When a Cl atom (in ClHf; bonded to Hf) of the adsorbed product of the step O-H* + (O)2HfCl2* → (O)3HfCl* + HCl (earlier: HfCl4 binds at O-H and loses Cl as HCl, then the grafted group loses Cl as HCl to another O-H) on am-SiO2 with a surface OH concentration of 4.1 per nm² (coverage = 0.69/nm2) is calculated with r²SCAN ΔSCF on r²SCAN+rVV10 geometries (remark: not checked against measurements; one small patch, and a learned potential made the glass; the surface is metastable, as it has a lower form; the product may have lower forms), the Cl 2p3/2 core-electron binding energy shift (ΔCEBE) relative to Cl bound to Hf in an isolated HfCl4 molecule is -0.88 eV, the Cl 2p3/2 XPS shift due to initial-state effects, relative to Hf-bound Cl in HfCl4 vapor is -0.43 eV and the screening term in ΔEB(Cl 2p3/2) relative to Hf-bound Cl in HfCl4(g) is -0.45 eV.

We ran harmonic transition-state theory on RPBE//rev-vdW-DF2 on the reaction C2H6* → C2H5* + H* on Rh(111) and found that its base-10 logarithm of the per-site reverse rate constant in s⁻¹ at 300 °C and unit coverages is 8.6 and its log10 of the reaction probability per incident gas molecule at 300 °C is -10.6.

We ran r²SCAN ΔSCF on r²SCAN+rVV10 geometries on a Br atom (in Br3Hf; bonded to Hf) of reacted HfBr4 (split into Br3Hf (on Hf and O) and Br (on Hf)) on hydroxylated monoclinic HfO2(-111) surface (2.3 terminal OH/nm², 2.3 bridging OH/nm²) (coverage = 0.76/nm2) (remark: not checked against measurements; other products may be lower) and found that its Br 3d5/2 core-electron binding energy shift (ΔCEBE) relative to Br bound to Hf in an isolated HfBr4 molecule is -2.17 eV, its Br 3d5/2 XPS shift due to initial-state effects, relative to Hf-bound Br in HfBr4 vapor is -1.24 eV and its screening term in ΔEB(Br 3d5/2) relative to Hf-bound Br in HfBr4(g) is -0.93 eV.

We ran DFT (r2SCAN) on a free-standing 1.41 nm thick (110) film of Nb [Im-3m] (number of atomic layers: 6, T: 300 K, transport axis: [1-1-1]) (remark: not checked against measurements) and found that its Sharvin conductance per unit width is 24.4 G₀/nm, its ballistic electrical conductance divided by cross-section area is 1.34 ×10¹⁵ S/m², its ballistic G/A as a fraction of the bulk value is 0.726 and its σ/σ_bulk (same constant τ) is 0.591.

We ran ωB97M-V//ωB97X-D3(BJ) on gaseous SnH3(SiMe3) (name: trihydrido(trimethylsilyl)tin) and found that its energy of the optimised cation relative to the vertically ionised molecule is -0.90 eV.

When cyclo[CH(SiH)CHCHCHCH](ads) → cyclo[CH(Si)CHCHCHCH](ads) + H(ads) over Si-terminated CoSi2 (111) is calculated with optB88-vdW//rev-vdW-DF2 (remark: not checked against measurements), the energy of reaction with all species adsorbed separately is -0.01 eV.

When 2-atom Au cluster on a free-standing MoS2 monolayer with 1/16 of the top-layer S atoms removed (lowest total energy among the structures sampled, no cluster-surface reaction) is calculated with rev-vdW-DF2 (remark: the same calculation in r2SCAN+rVV10 missed its lab check), the formation energy per atom with respect to bulk metal is 0.73 eV and the cohesive energy per atom of the adsorbed cluster, including its bonding to the surface, vs. free atoms (positive = bound) is 2.64 eV.

When the reaction Hf(NMe2)4 → C8H23HfN4* + H* (by C-H scission; Hf(NMe2)4 = tetrakis(dimethylamido)hafnium) at a full inhibitor layer of acetylacetone (enol) (bound by Hacac → C5H7O2* + ½ H2; 2.4 per nm²), less one molecule per cell, on clean (111) facet of Pt (in-plane cell area 1.67 nm²) is calculated with r²SCAN+rVV10, the Bader charge of the reacting C atom at the transition state is 0.61 e and the Bader charge of the reacting H atom at the transition state is -0.03 e.

We ran HISS on an interface-adjacent O vacancy for o-Hf0.5Zr0.5O2(100) on a-SiO2 (0.3 Å into the orthorhombic Hf0.5Zr0.5O2 from interface 2, at a site bonded to 1 Hf + 1 Si + 1 Zr) (remark: one site in one model; shallow levels aren't counted; the defect moves or rebonds away from this site; a charge that is stable in HSE06 wasn't tried in r2SCAN) and found that its favored charge state at EF = EV of orthorhombic Hf0.5Zr0.5O2 is 2 e and its thermodynamically stable charge state at EF = E_CBM of orthorhombic Hf0.5Zr0.5O2 is -2 e.

When HfCl4 adsorbed on a full inhibitor layer of benzenethiol (bound by PhSH → C6H5S* + ½ H2; 5.4 per nm²) on clean (111) facet of Cu (1.48 nm² supercell, gas pressure 10 Pa) is calculated with transition-state theory on rev-vdW-DF2//r²SCAN+rVV10 (remark: not checked against measurements; with estimated vibrations), the log10 θeq of the intact molecule at 250 °C, neglecting reactions is -10.3.

When the NH adlayer on the Si-terminated C49-TiSi2(021) surface (a < c < b) (slab cell with a surface area of 1.36 nm²) is calculated with r²SCAN+rVV10//rev-vdW-DF2 (remark: not checked against measurements), the mean formation energy per adsorbate at 0.7 per nm², against NH3(g) and H2(g) is -0.83 eV, the mean formation energy per adsorbate at 2.2 per nm², against NH3(g) and H2(g) is -0.76 eV, the mean formation energy per adsorbate at 3.7 per nm², against NH3(g) and H2(g) is -0.72 eV, the mean formation energy per adsorbate at 5.9 per nm², against NH3(g) and H2(g) is -0.68 eV and the mean formation energy per adsorbate at 7.4 per nm², against NH3(g) and H2(g) is -0.59 eV.

We ran HSE06 on r²SCAN geometries on GaN [P63mc] (hexagonal wurtzite, shear plane (10-11), shear direction [-12-10], cell otherwise free to deform) (remark: on a coarse k-mesh that may miss the band edges) and found that its Eg at the highest stress reached with r2SCAN is 2.02 eV.

When the dissociation of adsorbed CH3CH into adsorbed CH3C and H on Ru(10-11) is calculated with optB88-vdW//rev-vdW-DF2 (remark: the same calculation in rev-vdW-DF2 missed its lab check), the activation energy (Ea) relative to the adsorbed reactant state is 0.07 eV.

When perovskite SrTiO3 with 1 Zn substituting for Ti and 1 O vacancy per 4 formula units (lowest-energy configuration in the search, zero-stress geometry, symmetry Cm) is calculated with DFT (PBEsol) (remark: not checked against measurements), the lowest Γ-point optical phonon frequency (19-atom cell, no LO-TO splitting) is 51 1/cm and the maximum optical phonon frequency at Γ (19-atom cell, LO–TO splitting neglected) is 850 1/cm.

When interstitial N in monoclinic ZrO2 [P21/c] (in its lowest form at each charge) is calculated with DD-r²SCAN (remark: the supercell may bias an open shell's anisotropy; not checked against measurements), the linear strain dependence of the formation energy under in-plane biaxial tension on (001), defect charge +2, Fermi level pinned at the valence band edge is -92 meV/% and the linear coefficient of E_f(ε) for uniaxial stress in the [100] direction, ε > 0 in tension, charge state +2, εF at the VBM is 20 meV/%.

When Ir on Ge's site in diamond-cubic Ge [Fd-3m] (net spin 0 μB at charge +1 and 1 μB at charge 0) is calculated with hybrid DFT (HSE06), the generalised configuration coordinate offset ΔQ between the +1 and 0 charge states is 2.72 amu^½ Å and the largest atomic displacement between the +1 and 0 charge states is 0.10 Å.

We ran hybrid DFT (HSE06) on the B_Si–V_Si pair in Si (overall spin moment 1 μB when the defect charge is 0, 2 μB when it is -1) (remark: the spin is unsure) and found that its generalised configuration coordinate offset ΔQ between the 0 and -1 charge states is 3.39 amu^½ Å and its largest atomic displacement between the 0 and -1 charge states is 0.27 Å.

When the gas-phase reaction Ti(iPr)(NMe2)3 → Ti(NMe2)3 + iPr is calculated with a collision-limit estimate on ωB97M-V//PBE0-D3(BJ) (remark: not checked against measurements; unsure, as CCSD(T) disagrees), the log₁₀ of the upper-bound high-pressure-limit rate coefficient in s⁻¹ at 200 °C is -4.8, the log₁₀ of the upper-bound high-pressure-limit rate coefficient in s⁻¹ at 300 °C is -0.6 and the log₁₀ of the upper-bound high-pressure-limit rate coefficient in s⁻¹ at 400 °C is 2.4.

When the reaction Ge-O + H2 → Ge-H + H-O of one molecule with one Ge-O bond in GeO2 (amorphous) (at the saddle point for breaking a typical 1.76 Å bond between the Ge under attack (4 O neighbors) and the leaving O (2 Ge neighbors, bond angle 126°)) is calculated with r²SCAN+rVV10 (remark: a learned potential made the glass; reducing the cations instead may be far more favourable), the imaginary frequency (rest of the glass fixed) is 1291 1/cm, the Ge–O distance (attacked atom to leaving atom) is 1.94 Å, the distance between the attacked Ge and the attacking H of the molecule is 1.80 Å, the H(attacking)–H(transferred) distance is 1.09 Å and the internuclear distance r from the migrating H to the leaving-group O is 1.20 Å.

When the O2/W(110) adsorption system is calculated with rev-vdW-DF2 (remark: some starts fell apart, so it may be short-lived), the d_min(O–W), adsorbate O to surface W is 1.83 Å and the oxygen–oxygen bond length in the adsorbate is 1.28 Å.

When gaseous SrF (name: strontium monofluoride) is calculated with ωB97M-V//ωB97X-D3(BJ) (remark: not checked against measurements), the vertical IE is 5.37 eV, the adiabatic ionisation potential (AIP) is 5.30 eV, the electron affinity (vertical) is 0.92 eV, the AEA is 0.93 eV and the vertical detachment energy of the anion is 0.97 eV.

We ran optB88-vdW//rev-vdW-DF2 on an adlayer of NH on Si-terminated ZrSi2(021) (axes c < a < b) (0.92 nm² cell) (remark: not checked against measurements; the surface itself rearranges; may be far too high, as forms that rebuild the surface were set aside) and found that its mean formation energy per adsorbate at 15.3 per nm², against NH3(g) and H2(g) is -0.46 eV and its mean formation energy per adsorbate at 16.4 per nm², against NH3(g) and H2(g) is -0.39 eV.

We ran HISS on a substitutional nitrogen impurity (N_O) in an amorphous oxide of In and Ga in the atomic ratio 3:1 (O site with Ga–O = 1.97 Å and In–O = 2.12, 2.19, 2.32 Å before defect formation) (remark: a learned potential made the glass; not checked against measurements, and a related check on crystals missed; a single hole may be bound too weakly; one site in one model) and found that its (+/0) thermodynamic transition level below the conduction band edge is 0.89 eV, its (0/-) thermodynamic transition level below the conduction band edge is 0.66 eV, its (+/0) thermodynamic transition level above the valence band edge is 2.39 eV and its (0/-) thermodynamic transition level above the valence band edge is 2.62 eV.

We ran r²SCAN+rVV10//rev-vdW-DF2 on the sublimation Os3(CO)12(s) → Os3(CO)12(g) (molecular crystal, space group P21/c, 4 formula units per primitive cell) (remark: the same calculation in rev-vdW-DF2 missed its lab check on differences between like compounds) and found that its sublimation energy excluding zero-point and thermal contributions is 142.8 kJ/mol and its enthalpy of sublimation at 298 K is 137.1 kJ/mol.

We ran r²SCAN + spin-orbit coupling + Boltzmann transport with a constant mean free path on Ir3Zr5 [P63/mcm] (crystal structure from r2SCAN) (remark: the same calculation in r2SCAN missed its lab check; so anisotropic that a polycrystal's value can lie far from the mean) and found that its ordinary RH (B ∥ a, B → 0, 295 K) is 0.444 ×10⁻¹⁰ m³/C, its low-field ordinary RH (295 K, H ∥ c) is -23.3 ×10⁻¹⁰ m³/C and its 295 K ordinary Hall coeff. (low field, avg. over directions, − for electrons, + for holes) is -7.48 ×10⁻¹⁰ m³/C.

We ran HISS on H_O in a-InGaZnO4 (cooling rate 270 K/ps) (EF = CBM, chemical-potential references ½O2, ½H2) (remark: a learned potential made the glass; not checked against measurements) and found that its standard deviation of the formation energy over sites, charge state +1 is 0.48 eV.

We ran DFT (r2SCAN) on an O atom (of a hydroxyl; neighbours In at 2.20 Å (which has 6 O), In at 2.21 Å (5 O), In at 2.36 Å (5 O); H at 0.989 Å; 0.99 Å from the defect) at interstitial H (charge -1; as a hydroxyl; nearest metals In at 2.2 Å, In at 2.4 Å, In at 2.5 Å, In at 3.0 Å and In at 3.4 Å) in a-In2O3 (remark: not checked against measurements; a learned potential made the glass; it may ionize in a larger cell; metals trap two of the electrons, and in HSE06 such forms are almost never as stable as charge +1; without the cell's charged background, about 0.2 eV higher per unit of positive charge; with the core hole its sign may differ) and found that its O 1s XPS binding energy shift (initial-state approximation) referenced to the mean of all O sites in the defect-free film is 0.73 eV and its ΔEB(O 1s, initial state) with respect to the same site in the defect-free cell is 0.51 eV.

When an interstitial H atom at the (210) boundary of a Σ5 [001] symmetric tilt bicrystal of CsCl-type NiAl (2.73 solute atoms/nm²) is calculated with DFT (r2SCAN), the nearest-neighbor H-Ni distance (shortest) is 1.61 Å, the net atomic charge of the H solute from Bader analysis is -0.31 e and the segregation-induced normal expansion of the grain boundary, relative to the undecorated boundary is 0.05 Å.

We ran r²SCAN+rVV10 on the clean Ir(100) surface after uptake of 10.2 H atoms/nm² (1.18 nm² slab cell) and found that its mean Bader charge per added hydrogen atom bonded to 2 Ir is -0.14 e and its d(H-Ir), mean for added H bonded to 2 Ir is 1.787 Å.

We ran HSE06 on r²SCAN geometries on an O atom (neighbours In at 2.09 Å (which has 5 O), In at 2.13 Å (4 O), Zn at 2.17 Å (4 O), In at 2.39 Å (5 O); 1.39 Å from the defect) at an O vacancy (charge +2; the missing O was bonded to 4 In; nearest metals In at 2.1 Å, In at 2.4 Å, In at 2.6 Å, In at 2.6 Å and Zn at 3.4 Å) in amorphous In-Ga-Zn oxide (In:Ga:Zn = 10:1:1) (remark: such values missed their lab check; a learned potential made the glass) and found that its ¹⁷O C_Q is 2.71 MHz and its η (EFG) is 0.47.

When an extra Mo atom in amorphous SiOₓ with x = 1.5 (mean over cells' lowest sites) is calculated with DD-PBE0 on r²SCAN geometries (remark: not checked against measurements; the glass is a bond-switching model; this method may prefer other sites), the (2+/+) thermodynamic transition level above the valence band edge is 1.18 eV and the (+/0) thermodynamic transition level above the valence band edge is 2.15 eV.

We ran DFT-LDA on lutetium-doped tetragonal ZrO2 (space group P42/nmc) with Lu on 18.8% of its cation sites and compensating vacancies on 4.69% of its O sites (no applied stress, one SQS realization with cell contents Zr26Lu6O61) (remark: not checked against measurements; nearer to cubic than to tetragonal) and found that its mean electronic dielectric constant is 5.34.